DFT results

| Compound | Symmetry | Method | Remark | Result |
|---|---|---|---|---|
| Cu3RhF9 | Cc | r²SCAN | - | elastic stiffness C11 131 GPa; elastic stiffness C12 22.7 GPa; elastic stiffness C13 42.4 GPa; elastic stiffness C22 38.7 GPa; elastic stiffness C23 20.0 GPa; elastic stiffness C33 72.9 GPa |
| monoclinic CoFeP₆ | C2/m | r²SCAN | - | elastic stiffness C11 305 GPa; elastic stiffness C12 64.7 GPa; elastic stiffness C13 70.9 GPa; elastic stiffness C22 304 GPa; elastic stiffness C23 68.4 GPa; elastic stiffness C33 295 GPa |
| monoclinic dicalcium silicate | P2₁/c | r²SCAN | - | elastic stiffness C11 173 GPa; elastic stiffness C12 72.1 GPa; elastic stiffness C13 68.9 GPa; elastic stiffness C22 150 GPa; elastic stiffness C23 72.0 GPa; elastic stiffness C33 127 GPa |
| monoclinic La₆PS₅ | C2/m | r²SCAN+rVV10 | - | elastic stiffness C11 143 GPa; elastic stiffness C12 46.4 GPa; elastic stiffness C13 66.7 GPa; elastic stiffness C22 143 GPa; elastic stiffness C23 67.0 GPa; elastic stiffness C33 122 GPa |
| monoclinic Ti(HPO₄)₂·H₂O | P2₁/c | r²SCAN+rVV10 | - | elastic stiffness C46 10.4 GPa |
| triclinic Sr₂P₂S₆·10H₂O | P-1 | r²SCAN+rVV10 | - | elastic stiffness C24 0.3 GPa; elastic stiffness C25 -2.1 GPa; elastic stiffness C26 0.2 GPa; elastic stiffness C34 -1.8 GPa; elastic stiffness C35 -7.7 GPa; elastic stiffness C36 1.2 GPa |
| orthorhombic CrNb₂Si₆ | C222 | r²SCAN | - | elastic stiffness C44 142 GPa; elastic stiffness C55 143 GPa; elastic stiffness C66 159 GPa |
| triclinic Ni₂PtSe₄ | P-1 | r²SCAN | - | elastic stiffness C45 2.1 GPa; elastic stiffness C46 2.1 GPa; elastic stiffness C56 -3.7 GPa |
| monoclinic CHLiO₂ | C2/c | r²SCAN+rVV10 | elastically unstable | elastic stiffness C11 32.2 GPa; elastic stiffness C12 4.9 GPa; elastic stiffness C13 13.3 GPa; elastic stiffness C22 33.8 GPa; elastic stiffness C23 13.9 GPa; elastic stiffness C33 24.7 GPa |
| tetragonal Al₃HfIr₄ | P4/mmm | r²SCAN | - | elastic stiffness C11 376 GPa; elastic stiffness C12 169 GPa; elastic stiffness C13 185 GPa; elastic stiffness C33 344 GPa; elastic stiffness C44 115 GPa; elastic stiffness C66 179 GPa |
| HfZr7 | Immm | r²SCAN | - | elastic stiffness C11 195 GPa; elastic stiffness C12 53.2 GPa; elastic stiffness C13 42.5 GPa; elastic stiffness C22 163 GPa; elastic stiffness C23 77.1 GPa; elastic stiffness C33 160 GPa |
| monoclinic C₁₃H₁₄Cl₂N₂Pb | P2₁/m | r²SCAN+rVV10 | - | elastic stiffness C46 -0.3 GPa |